First-principles data

Task: estimate the GGA-PBE result for Bi4AsO4Br in C2/m, #12 (-2% uniaxial strain along [100]).
Answer: longest Br bond length in the first coordination shell 4.188 Å and ⟨ε⊥⟩ 0.421 %

Task: estimate the GGA-PBEsol result for Cs3BrI2 in C2/m, #12 (at 1.5 GPa).
Answer: longest Br bond length in the first coordination shell 3.696 Å and volumetric strain -8.388 %

Task: estimate the r²SCAN result for the indium bromide InBr in Cmcm, #63 (at 4.5 GPa).
Answer: longest Br bond length in the first coordination shell 3.138 Å and volumetric strain -14.74 %

Q: What does GGA-PBEsol give for CaBrCl in P2/m, #10 (-2.4% biaxial strain in the (001) plane)?
A: The longest Br bond length in the first coordination shell is 2.888 Å.

Q: What does r2SCAN+D3(BJ) give for the niobium bromide NbBr4 in C2/m, #12 (+3% biaxial strain in the (100) plane)?
A: The longest Br bond length in the first coordination shell is 2.726 Å and the out-of-plane strain normal to (100) is -3.172 %.

Task: estimate the GGA-PBEsol result for Ni3Sb2PBr in C2, #5 (+0.75% uniaxial strain along [100]).
Answer: longest Br bond length in the first coordination shell 2.411 Å

Task: estimate the GGA-PBE result for In2CuSe3Br in P1, #1 (-1% uniaxial strain along [100]).
Answer: longest Br bond length in the first coordination shell 2.754 Å and ⟨ε⊥⟩ 0.319 %

Task: estimate the GGA-PBEsol result for the cesium strontium bromide CsSrBr3 in Pnma, #62 (-2.25% uniaxial strain along [010]).
Answer: longest Br bond length in the first coordination shell 3.023 Å and ⟨ε⊥⟩ 0.717 %

Task: estimate the r2SCAN+D3(BJ) result for MoTe4Br in P-1, #2 (at 2 GPa).
Answer: longest Br bond length in the first coordination shell 3.127 Å and volumetric strain -6.774 %

Task: estimate the rev-vdW-DF2 result for SnBr2 in Pnma.
Answer: longest Br bond length in the first coordination shell 2.917 Å

Q: What does GGA-PBE give for Cs5RbBr6 in P2/m (-0.8% uniaxial strain along [100])?
A: The longest Br bond length in the first coordination shell is 4.439 Å and the ⟨ε⊥⟩ is 0.229 %.

Task: estimate the PBE+D3(BJ) result for NbCl2Br2 in Cm, #8 (at 1.5 GPa).
Answer: longest Br bond length in the first coordination shell 2.663 Å and volumetric strain -7.094 %